Calculated properties

[r²SCAN+rVV10] Na2PdH4 (Cmce): density = 3.32 g/cm³, energy above competing phases = 22 meV/atom, cohesive energy = 2.58 eV/atom
[r²SCAN+rVV10] HgMo3Te2Se4 (P-6m2): density = 7.66 g/cm³, energy above competing phases = 32 meV/atom, cohesive energy = 3.94 eV/atom
[r²SCAN+U] NiScO3 (P2_1/c): density = 5.25 g/cm³, energy above competing phases = 45 meV/atom
[DFT (r2SCAN)] Fe2Co3Al (P-3m1): density = 7.66 g/cm³, energy above competing phases = -2 meV/atom, cohesive energy = 4.86 eV/atom, states at Fermi level = 0.15 per eV per atom